Simulation summary

At the HSE06 level, KYCuBr5 (C2/c, No. 15) shows a theoretical least direct gap of 3.63 eV and a theoretical band gap with spin-orbit coupling of 3.61 eV.
At the HSE06 level, Fe2HBr8 (C2/m, No. 12) shows a theoretical least direct gap of 0.35 eV.
At the HSE06 level, C12H12CoN8O2 (P2_1/c, No. 14) shows a theoretical least direct gap of 3.59 eV.
According to HSE06, Fr2KRuF6 (Fm-3m) has a theoretical least direct gap of 2.66 eV.
At the HSE06 level, Sr2CrRuO6 (C2/m, No. 12) shows a theoretical least direct gap of 2.10 eV.
According to HSE06, Er2Mn2O7 (Fd-3m) (remark: 4f levels left out) has a theoretical least direct gap of 2.69 eV.
According to HSE06, CuCdF5 (P-1, No. 2) has a theoretical least direct gap of 3.06 eV.
At the HSE06 level, KNaTl2Cl8 (I-4, No. 82) shows a theoretical least direct gap of 3.46 eV, a theoretical band gap with spin-orbit coupling of 3.45 eV and a theoretical least direct gap with spin-orbit coupling of 3.45 eV.
At the HSE06 level, C12H38B4N2O6 (P-1, No. 2) shows a theoretical least direct gap of 7.22 eV and a theoretical band gap with spin-orbit coupling of 7.19 eV.
According to HSE06, Ba3U2VS9 (P-3m1, No. 164) has a theoretical least direct gap of 1.48 eV.
According to HSE06, C12H8CuIN4 (P-1, No. 2) has a theoretical least direct gap of 2.39 eV, a theoretical band gap with spin-orbit coupling of 2.29 eV and a theoretical least direct gap with spin-orbit coupling of 2.34 eV.
According to HSE06, Tl2AgUS4 (P2/m, No. 10) has a theoretical least direct gap of 0.89 eV.